{"compound": "F at the asymmetric 104° grain boundary (2 -3 5)/(-1 0 -1) in MnP-type NiSi", "system": "lowest-lying configuration found, 3.16 solute atoms nm⁻²", "method": "RPBE", "remark": "not checked against measurements; the solute changed the boundary's structure; may depend on the cell's size", "mean segregation energy E_seg per solute atom referenced to the lowest-energy site in bulk NiSi (negative = favorable) [eV]": -3.08}